Calculated properties

| Compound | Symmetry | Case | Functional | Result |
|---|---|---|---|---|
| ScZr | P3m1 | - | DFT-PBE | density of states within about 0.4 eV of the Fermi level 1.406 states/eV per atom |
| Ag | #225 | - | PW91 | density of states within about 0.4 eV of the Fermi level 0.272 states/eV per atom |
| SrAu5 | #191 | - | DFT-PBEsol | density of states within about 0.4 eV of the Fermi level 0.344 states/eV per atom |
| Sn2SiGe3 | #156 | - | DFT-PBE | density of states within about 0.4 eV of the Fermi level 0.085 states/eV per atom |
| Au5InSn6 | #12 | Pb_Sn center (next to 6 Au), doped with 16.7% lead | DFT-PBE | density of states within about 0.4 eV of the Fermi level 0.400 states/eV per atom |
| TiN | #194 | O_N center, sublattice concentration 1/18 | DFT (LDA) | density of states within about 0.4 eV of the Fermi level 0.385 states/eV per atom |
| Zr3TaC4 | #166 | neutral H_i center, 32-atom supercell | DFT-PBEsol | density of states within about 0.4 eV of the Fermi level 0.235 states/eV per atom |
| Sr2AgAuP2 | #187 | - | DFT-PBE | density of states within about 0.4 eV of the Fermi level 0.079 states/eV per atom |
| LuH2 | I4/mmm | neutral H interstitial, under -2% of biaxial strain in the (001) plane, 24-atom cell | LAK | density of states within about 0.4 eV of the Fermi level 0.156 states/eV per atom |
| ordered LiMg0.75Cd0.25 | #166 | - | DFT (LDA) | density of states within about 0.4 eV of the Fermi level 0.370 states/eV per atom; shear modulus (Hill average) 19.18 GPa; Young's modulus (Hill average) 47.97 GPa; elastic constant C11 69.14 GPa; elastic constant C12 16.30 GPa; elastic constant C13 10.67 GPa |
| SnSiGe2 | P3m1 | neutral Ge vacancy (next to 3 Ge and 1 Sn), 36-atom cell | revPBE | density of states within about 0.4 eV of the Fermi level 0.178 states/eV per atom |
| InAlNSb | #160 | neutral V_In center, 28-atom supercell | DFT-PBEsol | density of states within about 0.4 eV of the Fermi level 0.193 states/eV per atom |
| Pd4AuAgSn4 | #6 | - | DFT-r2SCAN | density of states within about 0.4 eV of the Fermi level 0.315 states/eV per atom |
| Li | Fm-3m | neutral B interstitial, 36-atom cell | DFT-PBEsol | density of states within about 0.4 eV of the Fermi level 0.464 states/eV per atom |
| CuGaAl4O8 | #216 | neutral V_O center (next to 3 Al and 1 Cu), 28-atom supercell | DFT (LDA) | density of states within about 0.4 eV of the Fermi level 0.014 states/eV per atom |
| Cu | #225 | Ru_Cu center, sublattice concentration 1/27 | PW91 | density of states within about 0.4 eV of the Fermi level 0.374 states/eV per atom |